First-principles data

Calculations on a bismuth atom occupying a tellurium lattice site (Bi_Te) (site 3 of 3) in a sheet of ordered Sb2S0.5Te2.5 (site fraction 1/10) with PBEsol yield a length of lattice vector a of 4.161 Å, a lattice parameter b of 7.208 Å, a thickness between the outermost atoms of 7.375 Å, an average nearest-neighbor distance at the 6-coordinate dopant site of 3.069 Å and a relative variation of the area per atom of -0.189 %.